{"formula": "rutile titanium dioxide", "sg": "P4_2/mnm", "case": "hydrogen at an interstitial site complexed with hydrogen at an interstitial site, charge +1, spin 1/2, about C1 symmetry, nucleus: Ti with 6 O at 1.87 to 2.03 Å, 2.87 Å from the atom with the most spin", "xc": "PBEsol on HSE06 geometries", "remark": "not checked against measurements; this charge is never the stable one", "quadrupole coupling eQVzz/h of ⁴⁷Ti [MHz]": 17.5}